Calculated properties

Calculations on a neutral O interstitial in HfZrAu2 (P4mm) (32-atom cell) with PBEsol yield a density of states within about 0.4 eV of the Fermi energy of 0.484 states/eV per atom. With TASK, we obtain for Xe_{i}⁰ in La5Pb3Se (P6_3/mcm) (36-atom cell) a density of states within about 0.4 eV of the Fermi energy of 0.584 states/eV per atom. Calculations on Cd substituting for W in D019 WCo3 (P63/mmc) (1 in 6) with BEEF-vdW yield a density of states within about 0.4 eV of the Fermi energy of 1.033 states/eV per atom, a spin polarisation near the Fermi level of -22.45 %, a net magnetic moment of the simulation cell (spin only) of 8.862 Bohr magnetons and a maximum spin magnetic moment on a single atom of 0.657 Bohr magnetons. Calculations on Ag substituting for Ta in AlB2-type TaB2 (P6/mmm) (1 in 24) with HSE06 yield a density of states within about 0.4 eV of the Fermi energy of 0.260 states/eV per atom. With HSE06, we obtain for Ni_{Mo}⁰ (6-fold site) in Mo9NiSi6 (C2) (32-atom cell) a density of states within about 0.4 eV of the Fermi energy of 0.391 states/eV per atom. Calculations on Al_{Zn} in La2Rh3Zn (R-3m) (1 in 4) with LDA yield a density of states within about 0.4 eV of the Fermi energy of 0.462 states/eV per atom. With PBEsol, we obtain for Pt2Au13 (P-1) a density of states within about 0.4 eV of the Fermi energy of 0.318 states/eV per atom. Calculations on Cd_{Au} in Ba2Au (P-3m1) (1 in 9) with HISS yield a density of states within about 0.4 eV of the Fermi energy of 0.758 states/eV per atom. Calculations on a neutral O vacancy (site 1 of 3) in La6NO5 (C2/m) (36-atom cell) with r2SCAN yield a density of states within about 0.4 eV of the Fermi energy of 0.468 states/eV per atom. With PBEsol, we obtain for Ir_{Co} (site 2 of 8) in Co4Pd3 (P3m1) (12.5% Ir) a density of states within about 0.4 eV of the Fermi energy of 1.121 states/eV per atom, a spin polarisation near the Fermi level of -52.72 %, a net magnetic moment of the simulation cell (spin only) of 15.18 Bohr magnetons and a maximum spin magnetic moment on a single atom of 1.987 Bohr magnetons. Calculations on Cl_{Te} in Sc3Sb2Te (P6_3/mmc) (1 in 6) with PBEsol yield a density of states within about 0.4 eV of the Fermi energy of 0.448 states/eV per atom. With r2SCAN, we obtain for Ge7Si2C3 (Cm) a density of states within about 0.4 eV of the Fermi energy of 0.045 states/eV per atom. With PBEsol, we obtain for B_{C} in Y4CTe2 (P-1) (1 in 5) a density of states within about 0.4 eV of the Fermi energy of 0.711 states/eV per atom. Calculations on Ag_{Fe}⁰ in AgCuFe2O4 (P-6m2) (32-atom cell) with PBEsol (remark: doubtful: it relaxed to a cell whose proportions differ from the given one's by over 8%) yield a density of states within about 0.4 eV of the Fermi energy of 0.652 states/eV per atom, a spin polarisation near the Fermi level of -71.58 %, a net magnetic moment of the simulation cell (spin only) of 7.569 Bohr magnetons and a maximum spin magnetic moment on a single atom of 1.011 Bohr magnetons. Calculations on ScPd2Pb (Fm-3m) with PBEsol yield a density of states within about 0.4 eV of the Fermi energy of 0.487 states/eV per atom. With PBEsol, we obtain for Zr_{Ti} in Ti2Si3 (P6_3/mmc) (1 in 16) a density of states within about 0.4 eV of the Fermi energy of 0.539 states/eV per atom. With HSE06, we obtain for Ba2Au6Ge3 (P-62m) a density of states within about 0.4 eV of the Fermi energy of 0.344 states/eV per atom. Calculations on Fe_{Ru} in VRu2Ga (Fm-3m) (1 in 16) with r2SCAN yield a density of states within about 0.4 eV of the Fermi energy of 0.224 states/eV per atom. Calculations on B2 NiAl (Pm-3m) with WC yield a density of states within about 0.4 eV of the Fermi energy of 0.434 states/eV per atom. With GAM, we obtain for Nb4GeSe8 (C2/m) a density of states within about 0.4 eV of the Fermi energy of 0.517 states/eV per atom. Calculations on Ti_{Sc} (next to 3 As, 1 Ge and 2 Se) in Sc4GeAs2Se (P2/m) (6.25% Ti) with PBEsol yield a density of states within about 0.4 eV of the Fermi energy of 0.274 states/eV per atom. With r2SCAN, we obtain for Mg_{Sb}⁰ (site 3 of 3) in MgLa2Ni3Sb4 (P-4m2) (30-atom cell) a density of states within about 0.4 eV of the Fermi energy of 0.391 states/eV per atom. Calculations on Ir4In3Sn3 (P2/m) with OFR2 yield a density of states within about 0.4 eV of the Fermi energy of 0.376 states/eV per atom. Calculations on Au3In4Bi3 (P3m1) with r2SCAN+D3(BJ)-ATM yield a density of states within about 0.4 eV of the Fermi energy of 0.387 states/eV per atom. Calculations on La4SnSb2 (I-42d) with r2SCAN+SOC yield a density of states within about 0.4 eV of the Fermi energy of 0.867 states/eV per atom. Calculations on a neutral P interstitial in NiAs-type AlP (P63/mmc) (48-atom cell) with v2-sregTM yield a density of states within about 0.4 eV of the Fermi energy of 0.126 states/eV per atom. With r2SCAN, we obtain for W4NiIr5Co6 (Cmc21) (far pair) a density of states within about 0.4 eV of the Fermi energy of 0.549 states/eV per atom, a spin polarisation near the Fermi level of 9.51 %, a net magnetic moment of the simulation cell (spin only) of 12.67 Bohr magnetons, a maximum spin magnetic moment on a single atom of 1.467 Bohr magnetons and an energy of the pair relative to the two isolated defects of -0.061 eV. Calculations on Al_{Si} (site 1 of 3) in Mn11Si5 (Pm-3m) (1 in 10) with PBEsol (remark: doubtful) yield a density of states within about 0.4 eV of the Fermi energy of 1.034 states/eV per atom, a spin polarisation near the Fermi level of 58.82 %, a net magnetic moment of the simulation cell (spin only) of 2.163 Bohr magnetons and a maximum spin magnetic moment on a single atom of 2.180 Bohr magnetons. Calculations on CaLaY2Ru (P4/mmm) with HISS yield a density of states within about 0.4 eV of the Fermi energy of 0.774 states/eV per atom. Calculations on Sb_{Ta} (next to 13 Ta and 1 Te) in a sheet of Ta5Te2 (1 in 20) with MS0 yield a density of states within about 0.4 eV of the Fermi energy of 0.626 states/eV per atom. Calculations on Zr4Rh3Co (Pm) with r2SCAN yield a density of states within about 0.4 eV of the Fermi energy of 0.613 states/eV per atom. With optB88-vdW, we obtain for Sr2AuGa4Ge3 (P-4m2) a density of states within about 0.4 eV of the Fermi energy of 0.313 states/eV per atom.